1. CsInBr3 (space group P-1), (010) surface, 15.0 Å film: r²SCAN surface formation energy 0.1 J/m^2
2. BaLaAgS3 (space group P21/m), (010) surface, 4.2 Å film: MACE-MPA-0 (machine-learned potential) surface formation energy 0.4 J/m^2
3. In₂AgAu₆ (100) (space group P4₂/mnm, no. 136), film 8.9 angstroms in thickness: vdW-DF-cx (remark: doubtful: it includes the strain energy of another functional's geometry) surface formation energy 1.4 J/m^2
4. CuPt (110) (space group Pmc2₁, no. 26), film 11.4 angstroms in thickness: r²SCAN surface formation energy 2.0 J/m^2